## PbS (space group Cmcm)
r2SCAN+rVV10 results
ΔH_f: -0.65 eV per atom
experiment: PbS (rocksalt, Fm-3m): formation enthalpy -98.3 kJ/mol (300 K)

## NiPdSb₂ (space group P3̄m1)
r²SCAN results
ΔH_f: -0.34 eV per atom

## ZrTi₂S₆ (space group C2/m)
r2SCAN+rVV10 results
ΔH_f: -1.59 eV per atom

## Ca2MgIn3 (space group P4/mmm)
r²SCAN results
ΔH_f: -0.44 eV per atom

## Bi₂AlReO₈ (space group Pm)
r²SCAN results
ΔH_f: -1.87 eV per atom

## TaIr (space group Pmma)
r²SCAN results
ΔH_f: -0.64 eV per atom

## LuAg₄In (space group F4̄3m)
r²SCAN results
ΔH_f: -0.20 eV per atom

## Cs₃CoO₄ (space group Fmm2)
r2SCAN+U results
ΔH_f: -1.26 eV per atom